DFT results

## clean aluminum (111) surface, ordered monolayer of the carboxylic acid C13H10O2 (R-COOH → RCOO* + ½ H2, R = biphenyl-4-yl), areal density 4.84 nm⁻², 2-molecule supercell
BEEF-vdW on rev-vdW-DF2 geometries results
remark: not checked against measurements
bare-surface work function Φ<sub>0</sub>: 4.27 eV

## clean rhodium (111) surface, ordered monolayer of the sulfonic acid C8H18O3S (R-SO3H → RSO3* + ½ H2, R = octyl), areal density 4.02 nm⁻², 1-molecule supercell
optB88-vdW on rev-vdW-DF2 geometries results
remark: not checked against measurements; noisy by about 0.05 eV
bare-surface work function Φ<sub>0</sub>: 5.46 eV

## clean iridium (111) surface, ordered monolayer of the amine C8H19N (R-NH2 → RNH2*, R = octyl), areal density 4.49 nm⁻², 2-molecule supercell
r2SCAN+rVV10 on rev-vdW-DF2 geometries results
remark: not checked against measurements
bare-surface work function Φ<sub>0</sub>: 5.64 eV

## clean copper (100) surface, ordered monolayer of the alcohol C4H10O (R-OH → RO* + ½ H2, R = butyl), areal density 4.51 nm⁻², 2-molecule supercell
optB88-vdW on rev-vdW-DF2 geometries results
remark: not checked against measurements; noisy by about 0.05 eV
bare-surface work function Φ<sub>0</sub>: 4.83 eV

## clean tantalum (110) surface, ordered monolayer of the carboxylic acid C12H25NO2 (R-COOH → RCOO* + ½ H2, R = 11-aminoundecyl), areal density 3.72 nm⁻², 2-molecule supercell
BEEF-vdW on rev-vdW-DF2 geometries results
remark: not checked against measurements
bare-surface work function Φ<sub>0</sub>: 5.01 eV

## clean (110) facet of RuO<sub>2</sub>, ordered monolayer of the amine C4H11N (R-NH2 → RNH2*, R = butyl), areal density 3.4 nm⁻², 2-molecule supercell
r2SCAN+rVV10 on rev-vdW-DF2 geometries results
remark: not checked against measurements; r2SCAN+rVV10's magnetism here may be an artefact
bare-surface work function Φ<sub>0</sub>: 5.61 eV

## clean silver (111) surface, ordered monolayer of the alkyne C20H38 (R-C≡CH → RCC* + ½ H2, R = octadecyl), areal density 4.63 nm⁻², 1-molecule supercell
optB88-vdW on rev-vdW-DF2 geometries results
remark: not checked against measurements; noisy by about 0.05 eV
bare-surface work function Φ<sub>0</sub>: 4.78 eV